With DLPNO-CCSD(T)/CBS//B3LYP-D4 plus ωB97M-V/SMD solvation with no outer waters, we obtain for the formation of [Pd(C₃H₄N₂)₂(H₂O)₂]²⁺ from [Pd(C₃H₄N₂)(H₂O)₃]²⁺ and C₃H₄N₂ in aqueous solution with release of H₂O (ligand, in any protonation state: pyrazole) (remark: the same calculation in ωB97M-V/SMD missed its lab check; the method's mean absolute error on like measurements is 9.5 log units) a log10 of the stability constant at 25 °C of 9.8.
Calculations on the aqueous binding of C₃H₂O₄²⁻ to [VO(H₂O)₅]²⁺ yielding [VO(C₃H₂O₄)(H₂O)₃] + 2 H₂O (ligand, in any protonation state: malonate) with r2SCAN-D4/SMD//B3LYP-D4 with no outer waters (remark: the same calculation in ωB97M-V/SMD missed its lab check; the method's mean absolute error on like measurements is 10.1 log units) yield a log10 of the stability constant at 25 °C of 24.1.
Calculations on the addition of one C₃H₂O₄²⁻ to aqueous [Ce(C₃H₂O₄)₂(H₂O)₄]⁻, giving [Ce(C₃H₂O₄)₃(H₂O)₂]³⁻ with release of 2 H₂O (ligand, in any protonation state: malonate) with ωB97M-V/SMD//B3LYP-D4 with no outer waters (remark: this method missed its lab check; the method's mean absolute error on like measurements is 9.3 log units) yield a log10 of the stability constant at 25 °C of 6.1 and a ΔG°_rxn(25 °C) of -34.7 kJ/mol.
Calculations on the stepwise complex formation reaction [Ba(H₂O)₉]²⁺ + Br⁻ ⇌ [BaBr(H₂O)₈]⁺ + H₂O in aqueous medium with r2SCAN-D4/SMD//B3LYP-D4 with 12 explicit outer waters (remark: the same calculation in ωB97M-V/SMD missed its lab check; the method's mean absolute error on like measurements is 2.9 log units) yield a log10 of the stability constant at 25 °C of -0.8.
Calculations on the aqueous equilibrium [Ce(H2O)8]³⁺ + C2F3O2⁻ ⇌ [Ce(C2F3O2)(H2O)8]²⁺ (ligand, in any protonation state: trifluoroacetate) with r2SCAN-D4/SMD//B3LYP-D4 with 12 explicit outer waters (remark: the same calculation in ωB97M-V/SMD missed its lab check; the method's mean absolute error on like measurements is 2.9 log units; Ce's f orbital was held fixed, which can move it by several kJ/mol) yield a log10 of the stability constant at 25 °C of 4.0.
With r2SCAN-D4/SMD//B3LYP-D4 with no outer waters, we obtain for the reaction [Pd(C₃H₂O₄)(H₂O)₂] + C₃H₂O₄²⁻ ⇌ [Pd(C₃H₂O₄)₂]²⁻ + 2 H₂O in aqueous solution (ligand, in any protonation state: malonate) (remark: the same calculation in ωB97M-V/SMD missed its lab check; the method's mean absolute error on like measurements is 10.1 log units) a log10 of the stability constant at 25 °C of 17.5.
With ωB97M-V/C-PCM//B3LYP-D4 with no outer waters, we obtain for the formation of [Sn(C₂H₉N₂)(OH)(H₂O)₃]²⁺ from [Sn(H₂O)₅]²⁺ and C₂H₈N₂ in aqueous solution with release of H₂O (ligand, in any protonation state: ethylenediamine) (remark: the same calculation in ωB97M-V/SMD missed its lab check) a log10 of the stability constant at 25 °C of 16.2.
Calculations on the complexation reaction [Ag(NO₃)(H₂O)₃] + NO₃⁻ → [Ag(NO₃)₂(H₂O)₂]⁻ + H₂O in water (ligand, in any protonation state: nitrate) with ωB97M-V/SMD//B3LYP-D4 with no outer waters (remark: this method missed its lab check; the method's mean absolute error on like measurements is 9.3 log units) yield a log10 of the stability constant at 25 °C of -1.1 and a ΔG°_rxn(25 °C) of 6.2 kJ/mol.
Calculations on [Ir(H₂O)₆]^3+ + C₂O₄^2- = [Ir(C₂O₄)(H₂O)₄]^+ + 2 H₂O (aqueous) (ligand, in any protonation state: oxalate) with PBE0-D3(BJ)/SMD//B3LYP-D4 with no outer waters (remark: the same calculation in ωB97M-V/SMD missed its lab check; the method's mean absolute error on like measurements is 10.0 log units) yield a log10 of the stability constant at 25 °C of 27.1.
Calculations on the stepwise complex formation reaction [InI(H₂O)₅]²⁺ + I⁻ ⇌ [InI₂(H₂O)₄]⁺ + H₂O in aqueous medium with r2SCAN-D4/SMD//B3LYP-D4 with no outer waters (remark: the same calculation in ωB97M-V/SMD missed its lab check; the method's mean absolute error on like measurements is 10.1 log units) yield a log10 of the stability constant at 25 °C of 7.7.
Calculations on the aqueous binding of C₄H₄O₆²⁻ to [Ge(H₂O)₄]²⁺ yielding [Ge(C₄H₄O₆)(H₂O)] + 3 H₂O (ligand, in any protonation state: L-tartrate) with r2SCAN-D4/SMD//B3LYP-D4 with 12 explicit outer waters (remark: the same calculation in ωB97M-V/SMD missed its lab check; the method's mean absolute error on like measurements is 2.9 log units) yield a log10 of the stability constant at 25 °C of 13.3.
Calculations on the aqueous binding of C₃H₂O₄²⁻ to [Ge(H₂O)₄]²⁺ yielding [Ge(C₃H₂O₄)(H₂O)] + 3 H₂O (ligand, in any protonation state: malonate) with ωB97M-V/SMD//B3LYP-D4 with 12 explicit outer waters (remark: this method missed its lab check; the method's mean absolute error on like measurements is 2.5 log units) yield a log10 of the stability constant at 25 °C of 10.0 and a ΔG°_rxn(25 °C) of -57.3 kJ/mol.
Calculations on the aqueous equilibrium [Fe(H2O)6]³⁺ + C5H7NO4²⁻ ⇌ [Fe(C5H8NO4)(OH)(H2O)3]⁺ + 2 H2O (ligand, in any protonation state: L-glutamate) with PBE0-D3(BJ)/SMD//B3LYP-D4 with 12 explicit outer waters (remark: the same calculation in ωB97M-V/SMD missed its lab check; the method's mean absolute error on like measurements is 3.3 log units) yield a log10 of the stability constant at 25 °C of 14.9.
Calculations on the aqueous equilibrium [Cu(H2O)6]²⁺ + C6H8N3O2⁻ ⇌ [Cu(C6H8N3O2)(H2O)4]⁺ + 2 H2O (ligand, in any protonation state: L-histidinate) with ωB97M-V/SMD//B3LYP-D4 with no outer waters (remark: this method missed its lab check; the method's mean absolute error on like measurements is 9.3 log units) yield a log10 of the stability constant at 25 °C of 21.3 and a ΔG°_rxn(25 °C) of -121.6 kJ/mol.
With r2SCAN-D4/SMD//B3LYP-D4 with no outer waters, we obtain for aqueous complex formation ([Bi(C₂H₅NO₂)(OH)(H₂O)₃]^2+ + C₂H₄NO₂^- = [Bi(C₂H₄NO₂)₂(H₂O)₃]^+ + H₂O) (ligand, in any protonation state: glycinate) (remark: the same calculation in ωB97M-V/SMD missed its lab check; the method's mean absolute error on like measurements is 10.1 log units) a log10 of the stability constant at 25 °C of 12.9.
With ωB97M-V/SMD//B3LYP-D4 with 12 explicit outer waters, we obtain for [Ce(H₂O)₈]³⁺(aq) + C₂H₄NO₂⁻(aq) ⇌ [Ce(C₂H₄NO₂)(H₂O)₆]²⁺(aq) + 2 H₂O (ligand, in any protonation state: acetohydroxamate) (remark: this method missed its lab check; the method's mean absolute error on like measurements is 2.5 log units) a log10 of the stability constant at 25 °C of 6.9 and a ΔG°_rxn(25 °C) of -39.5 kJ/mol.
With ωB97M-V/SMD//B3LYP-D4 with no outer waters, we obtain for the reaction of [Bi(H₂PO₄)(H₂O)₇]²⁺ with H₂PO₄⁻ in water to give [Bi(H₂PO₄)₂(H₂O)₄]⁺ and 3 H₂O (ligand, in any protonation state: phosphate) (remark: this method missed its lab check; the method's mean absolute error on like measurements is 9.3 log units) a log10 of the stability constant at 25 °C of 10.5 and a ΔG°_rxn(25 °C) of -60.2 kJ/mol.
Calculations on the reaction [Co(H₂O)₆]²⁺ + C₆H₆NO₆³⁻ ⇌ [Co(C₆H₆NO₆)(H₂O)₂]⁻ + 4 H₂O in aqueous solution (ligand, in any protonation state: nitrilotriacetate) with PBE0-D3(BJ)/SMD//B3LYP-D4 with 12 explicit outer waters (remark: the same calculation in ωB97M-V/SMD missed its lab check; the method's mean absolute error on like measurements is 3.3 log units) yield a log10 of the stability constant at 25 °C of 20.3.
With ωB97M-V/SMD//B3LYP-D4 with no outer waters, we obtain for the formation of [Pt(C₃H₄N₂)₂(H₂O)₂]²⁺ from [Pt(C₃H₄N₂)(H₂O)₃]²⁺ and C₃H₄N₂ in aqueous solution with release of H₂O (ligand, in any protonation state: imidazole) (remark: this method missed its lab check; the method's mean absolute error on like measurements is 9.3 log units) a log10 of the stability constant at 25 °C of 15.0 and a ΔG°_rxn(25 °C) of -85.4 kJ/mol.
Calculations on [Ce(H₂O)₈]^3+ + C₇H₃NO₄^2- = [Ce(C₇H₃NO₄)(H₂O)₆]^+ + 2 H₂O (aqueous) (ligand, in any protonation state: dipicolinate) with PBE0-D3(BJ)/SMD//B3LYP-D4 with 12 explicit outer waters (remark: the same calculation in ωB97M-V/SMD missed its lab check; the method's mean absolute error on like measurements is 3.3 log units; a structure keeps a stray imaginary mode) yield a log10 of the stability constant at 25 °C of 14.0.
Calculations on the aqueous equilibrium [Cd(SO4)(H2O)5] + SO4²⁻ ⇌ [Cd(SO4)2(H2O)4]²⁻ + H2O (ligand, in any protonation state: sulfate) with ωB97M-V/SMD//B3LYP-D4 with no outer waters (remark: this method missed its lab check; the method's mean absolute error on like measurements is 9.3 log units) yield a log10 of the stability constant at 25 °C of 6.5 and a ΔG°_rxn(25 °C) of -37.0 kJ/mol.
Calculations on the conversion of aqueous [Pb(CH₂N₅)(H₂O)₄]⁺ and CH₂N₅⁻ into dissolved [Pb(CH₂N₅)₂(H₂O)₃] plus H₂O (ligand, in any protonation state: 5-aminotetrazolate) with r2SCAN-D4/SMD//B3LYP-D4 with 12 explicit outer waters (remark: the same calculation in ωB97M-V/SMD missed its lab check; the method's mean absolute error on like measurements is 2.9 log units) yield a log10 of the stability constant at 25 °C of 0.0.
Calculations on the complexation reaction [Au(NO₃)(H₂O)] + NO₃⁻ → [Au(NO₃)₂]⁻ + H₂O in water (ligand, in any protonation state: nitrate) with LC-ωPBE-D3(BJ)/SMD//B3LYP-D4 with no outer waters (remark: the same calculation in ωB97M-V/SMD missed its lab check; the method's mean absolute error on like measurements is 10.4 log units) yield a log10 of the stability constant at 25 °C of 0.9.
With DLPNO-CCSD(T)/CBS//B3LYP-D4 plus ωB97M-V/SMD solvation with no outer waters, we obtain for the solution equilibrium Br^- + [Bi(H₂O)₈]^3+ <=> [BiBr(H₂O)₇]^2+ + H₂O with water as the solvent (remark: the same calculation in ωB97M-V/SMD missed its lab check; the method's mean absolute error on like measurements is 9.5 log units) a log10 of the stability constant at 25 °C of 11.4.